{"formula": "As2Se3", "sg": "C2/m", "case": "(40-1) surface plane", "xc": "r2SCAN+rVV10", "surface energy σ [J m-2]": 0.28}